Computed values

compound, symmetry, case, method, remark, result
double perovskite Ca₂CoTeO₆, -, -, r²SCAN, doubtful: the cell isn't fully relaxed, calculated widest gap near the Fermi level 1.302 eV; calculated gap between filled and empty levels 1.302 eV
hexagonal Mg₄PtPdGe₂, P-6m2, "(11-20) surface, thickness t = 6.6 Å", PBEsol, -, density of states within about 0.2 eV of the Fermi level 0.444 states/eV per atom
orthorhombic Cu₂MnZrS₄, Fmm2, "neutral vacancy on the copper sublattice (V(Cu)), periodic cell with 32 atoms", PBEsol, -, mean outward shift of the defect site's first shell of neighbours -0.020 Å; largest shift of a host atom 0.106 Å
RhAgAuZn3, I4/mmm, -, HSE06, -, bulk modulus 120 GPa
K2Na2SeTe, P4mm, -, PBEsol, -, volume 31 Å³/atom
tetragonal LaZrSi, P4/nmm, "(1 0 0) surface, thickness t = 6.4 Å", AM05, -, density of states within about 0.2 eV of the Fermi level 1.415 states/eV per atom
rhombohedral SrInB₂O₆, R-3, "germanium-on-boron substitution (Ge(B)), 1 of 8 replaced", PBEsol, -, substitution energy 1.0 eV
orthorhombic Ti₃MoCo₂Si₃, Amm2, -, PBEsol+SOC, -, density of states within about 0.2 eV of the Fermi level 0.581 states/eV per atom
tetragonal YGe, I4₁/amd, -, HSE06, -, density of states within about 0.2 eV of the Fermi level 0.588 states/eV per atom
orthorhombic YVO₃, Pnma, "(0 0 1) surface, thickness t = 5.2 Å", HSE06, -, ionization energy 4.8 eV
MgZrTiO5, Cmc21, "Sb substituting for Ti, 1 in 6", BEEF-vdW, -, net spin moment of the cell 0.999 μB; largest spin moment on one atom 0.233 μB
monoclinic Ga₂AlAsSe₃, Cm, "(0 1 0) surface, thickness t = 3.9 Å", HSE06, -, calculated smallest direct gap 3.478 eV